Simulation summary

N (C222_1), at 2 GPa / MACE-MPA-0+D3(BJ) (machine-learned potential) / V/N 18.5 Å3/atom